Ag2TaAsO6 [P-1], in the Ag2VAsO6 lattice / r²SCAN / lowest optical-branch frequency at the BZ center (negative for an imaginary mode) 15.98 1/cm / mean electronic dielectric constant ε∞ 4.179 / n∞ (orientational average) 2.044